Simulation summary

| Compound | Case | Theory | Remark | Result |
|---|---|---|---|---|
| (11-20)-oriented 4H-SiC with hydrogen surface termination outside the reaction site | band of the rock of SiH3 bonded to C (mixed with the motion of the slab's own bonds; the lower in wavenumber of 2 such; one mode per cell) at the reacting site after the step SiH4(g) → SiH3* + H* (at two bonded surface atoms (bare Si and bare C)), slab model with a cell area of 1.1 nm² | r2SCAN+rVV10 | the product may have lower forms; less sure, as it couples to atoms that were held | proportion of the band due to the named motion 63 % |
| amorphous In-Ga-Zn oxide (In:Ga:Zn = 3:1:2) | Zn atom (bonded to 5 O at 1.90 to 2.35 Å), defect-free, quenched sample 3 | LAK on r2SCAN geometries | such values missed their lab check; a learned potential made the glass | ⁶⁷Zn quadrupole coupling constant (C_Q) -28.2 MHz |
| amorphous In-Ga-Zn-O (In:Ga:Zn = 3:2:1) | O atom (bonded to 2 In, 1 Ga and 1 Zn at 2.05 to 2.26 Å), defect-free, melt-quenched sample 1 | LAK on r2SCAN geometries | such values missed their lab check; a learned potential made the glass | ¹⁷O C_Q -2.52 MHz |
| bare, unpassivated (110) RuAl | surface Ru atom (bonded to H, 6 Al and 4 Ru, and to Si of the adsorbate; 0.1 Å above the adsorbate-free surface's top heavy atom; one of 2 alike) beside reacted SiH3 (split into SiH (on Ru) and 2 × H (on Ru)), surface concentration Γ = 1.00 nm⁻² | RPBE ΔSCF on r2SCAN+rVV10 geometries | its lab check passed, but had no case like this; other products may be lower | ΔBE(Ru 3d5/2) vs. the substrate peak 0.37 eV |
| indium zinc oxide (amorphous, 1 In per 1 Zn) | O atom (neighbours Zn at 1.96 Å (which has 4 O), In at 2.03 Å (5 O), In at 2.13 Å (5 O); 2.53 Å from the defect) at an O vacancy (charge +2; the missing O was bonded to 4 In; nearest metals In at 2.1 Å, In at 2.3 Å, In at 2.6 Å, In at 2.7 Å and Zn at 3.0 Å) | LAK on r2SCAN geometries | such values missed their lab check; a learned potential made the glass; includes a lasting rearrangement of the glass | ¹⁷O C_Q 4.91 MHz; asymmetry η_Q of the quadrupole coupling tensor 0.09 |
| CH2 adsorbate on γ-phase TiAl(110) with Al termination | - | rev-vdW-DF2 | - | Bader charge on the adsorbate (net) -1.48 e; ΔΦ_ads at an area of 1.37 nm² per adsorbate -0.16 eV; highest adsorbate normal-mode frequency (harmonic approximation) 2977 1/cm |
| Al in place of Hf at the 180° domain wall on (010) in polar orthorhombic (Pca21) HfO2 | with the tetragonal pattern kept and the polar layers in register, charge -1, defect at (0, 0, 0) of the non-polar parent's cell, one defect per 53 Å² of wall | PBEsol on r2SCAN+rVV10 geometries | not checked against measurements; the wall slides freely from some places; uncorrected for its images' field, which can attract the wall | trapping energy of the defect at the domain wall, positive if attractive 0.290 eV |
| β-Ga2O3 | point defect C_O, O site surrounded by 3 Ga atoms averaging 1.91 Å away, m_tot(q = +3) = 1 μB, m_tot(q = +2) = 0 μB, q = +2 not in its ground-state configuration | HSE06 hybrid DFT | it has rearranged away from the named sites; one charge is never the lowest (negative U); the host also self-traps holes; such values missed their lab check | emission FWHM at 0 K for hole capture in charge state +2 0.53 eV |
| the gas-phase dissociation SiMe3(StBu)⁺ → SiMe2(StBu)⁺ + CH3 | - | ωB97M-V//ωB97X-D3(BJ) | not checked against measurements | energy change on dissociation at 0 K 1.50 eV |
| InGaZnO4 in the amorphous state | In atom (with a share of the trapped electrons; neighbours O at 2.10, 2.17, 2.31 and 2.33 Å; nearest metal Zn at 2.57 Å; 1.66 Å from the defect) at an O vacancy (charge 0; the missing O was bonded to 3 In and 1 Zn; nearest metals In at 1.7 Å, Zn at 1.7 Å, In at 2.3 Å, In at 2.6 Å and Ga at 3.6 Å) | r2SCAN meta-GGA | a learned potential made the glass | s-electron gain inside the atomic sphere vs. the same atom with no defect 0.14 |
| aluminum (110) surface, bare before adsorption, with 2.2 × 10¹⁴ S atoms/cm² adsorbed | in-plane supercell area: 0.90 nm2 | r2SCAN+rVV10 | - | average Bader charge, before surface modification, on surface Al atoms that receive 1 added S -0.02 e; final-state mean Bader charge of surface aluminum bonded to 1 added S 0.44 e; avg. Al-Al back bond length, surface before modification, intact bonds, surface Al with 1 added S 2.801 Å; average length of the unbroken Al–Al back bonds after surface modification, for surface Al atoms with 1 added S attached 2.849 Å |
| SiH3SiH on Si-terminated C54-TiSi2(111) | - | rev-vdW-DF2 | this method missed its lab check | formation energy referenced to gas-phase SiH4 and H2 -0.48 eV |
| gas-phase dissociative ionization e⁻ + NiCl2(NHMe2) → NiCl2⁺ + HNMe2 + 2 e⁻ | - | B2GP-PLYP-D3(BJ)//ωB97X-D3(BJ) | not checked against measurements; a ground state's spin is unsure | thermochemical threshold at 0 K 12.94 eV |
| hydroxylated (001)-oriented monoclinic HfO2 with 7.6 bridging OH nm⁻², plus 1.9 adsorbed HCl nm⁻² | in-plane supercell area: 1.05 nm2 | r2SCAN+rVV10 | - | average Bader charge, before surface modification, on surface Hf atoms that receive 1 added Cl 2.69 e; final-state mean Bader charge of surface hafnium bonded to 1 added Cl 2.72 e; mean d(Hf–O) of intact back bonds, pre-modification, surface Hf receiving 1 added Cl 2.093 Å; average backbond length to O after the modification for surface Hf bound to 1 of the added Cl (intact backbonds only) 2.128 Å |
| one Sb atom on a free-standing octahedral (1T) ZrS2 monolayer missing one S atom from the upper face and a nearest S atom from the lower face | - | HSE06+rVV10 on r2SCAN+rVV10 geometries | the same calculation in r2SCAN+rVV10 missed its lab check; may not be converged; the empty opening is metastable | maximum binding energy over all sites, relative to the free atom (positive = bound) 4.27 eV; penetration transition-state energy vs. free atom -2.42 eV; most favourable site energy, adatom on the perfect sheet taken as zero -3.88 eV; transition-state energy of through-layer migration, adatom on the pristine layer as reference -2.03 eV |
| amorphous In-Ga-Zn-O (In:Ga:Zn = 2:1:1) | O atom (bonded to 3 In; 3.87 Å from the defect) at interstitial H (charge -1; as H on metal; nearest metals Ga at 1.6 Å, Zn at 2.4 Å, In at 2.7 Å, In at 3.3 Å and In at 3.3 Å) | HSE06 on r2SCAN geometries | such values missed their lab check; a learned potential made the glass; usually not the lowest form at this charge | ¹⁷O C_Q 6.05 MHz |